Simulation summary

crystal	system	functional	remark	energy of the transition state less that on the clean surface, both relative to the gas [eV]
splitting of surface-bound SiH$_{4}$ into adsorbed SiH$_{3}$ and one hydrogen adatom on the silicon-terminated (112) face of tetragonal WSi$_{2}$ precovered with 6.4 bromine atoms per square nanometer	1.24 nm² cell	rev-vdW-DF2	this method missed its lab check on clean surfaces' barriers; the layer has a lower arrangement that the search missed; the surface itself rearranges; it binds differently on the clean surface	0.37
reaction ScCp2Cl* → ScCpCl* + (Cp)* on Al/Sc-terminated Al3Sc(111) precovered with 5.4 C2H5 per nm²	2.03 nm² cell	rev-vdW-DF2	this method missed its lab check on clean surfaces' barriers; the layer rearranges into a higher form than its reference, and a lower one may exist; it binds differently on the clean surface; DFT didn't follow the whole path; the clean surface's value is doubtful	3.29